Simulation summary

Q: What does BEEF-vdW give for Ti4Pd3PtGe4 (space group #215)?
A: The effective mass of electrons is 1.06 mₑ.

Task: estimate the r²SCAN result for Rb3LaF6 (space group #12) (remark: doubtful).
Answer: harmonic average of the effective mass of holes over crystal directions 4.018 mₑ

Q: What does r²SCAN give for RbNaCdTe2 (space group #119)?
A: The static εr is 12.4.

Task: estimate the r2SCAN-L result for NiPtBi2 (space group P-3m1).
Answer: volume 21.6 Å^3/atom

Task: estimate the PBEsol+SOC result for ScZn2GaAl (space group Imm2).
Answer: density of states within about 0.2 eV of the Fermi energy 0.245 states/eV per atom

Q: What does r2SCAN+rVV10 give for SnSiSe3 (space group #14)?
A: The ρ is 4.625 g cm⁻³, the nearest-neighbor distance averaged over all atoms is 2.363 Å, the unit cell dimension a is 7.491 Å, the lattice parameter b is 10.91 Å, the c-axis lattice parameter is 7.008 Å and the β (conventional cell) is 105.8 degrees.

Q: What does PBEsol give for Ta2NbMo5 (space group C2/m)?
A: The ρ(300 K) is 5.1 μΩ cm.

Task: estimate the r²SCAN result for Ga2AlBAs4 (space group P3m1) (remark: doubtful: the gap is so narrow that the bands may be inverted).
Answer: harmonic average of the effective mass of holes over crystal directions 0.153 mₑ

Q: What does AM05 give for Li2BaSrSb2 (space group #164)?
A: The C13 is 20.99 GPa, the C33 is 41.32 GPa, the C44 is 28.74 GPa, the polycrystalline Poisson's ratio ν (Hill average) is 0.191, the polycrystalline P-wave velocity is 3.809 km/s and the transverse sound velocity vt of the polycrystalline aggregate is 2.354 km/s.

Task: estimate the PBEsol result for NbSi5Mo2Ru4 (space group #139) (remark: without LO-TO splitting).
Answer: highest optical phonon frequency at Γ 373 cm-1

Q: What does PBEsol give for Hf3Sb (space group #221)?
A: The volume is 20.8 Å^3/atom.

Q: What does AM05 give for Ti6CoSe2 (space group #189)?
A: The density of states within about 0.2 eV of the Fermi energy is 0.711 states/eV per atom.

Q: What does r²SCAN give for SrAg4P2 (space group #166)?
A: The density of states within about 0.2 eV of the Fermi energy is 0.072 states/eV per atom.

Q: What does r²SCAN give for MgPdNiIn (space group #216)?
A: The ρ(300 K) is 7.3 μΩ cm.

Task: estimate the r2SCAN+rVV10 result for Pt3GeSe4Te4 (space group #8) (remark: doubtful: the cell and its end members may not have kept one structure).
Answer: enthalpy of mixing ΔH_mix from the P21/m end members PtSeTe and GeSeTe -11.50 meV per atom

Q: What does PBEsol give for NbSi2 (space group #63)?
A: The lowest ω_opt(Γ) (< 0 if imaginary) is 110.9 cm-1.